Simulation summary

Within PBEsol on HSE06 geometries, a substitutional silver impurity at the silicon site (Ag_Si) in β-silicon nitride (P63/m) (charge -1, spin 1, about Cs symmetry) is found to have a net spin on all the Ag atoms of 0.58 electrons, a net spin on all the N atoms of 1.33 electrons and a net spin on all the Si atoms of 0.09 electrons.